DFT results

| Crystal | Space group | Functional | Volume per atom [A^3/atom] |
|---|---|---|---|
| LiCdSb | F-43m | MS0 | 24.2 |
| GaAl3P2Bi2 | R3m | DFT-LDA | 25.4 |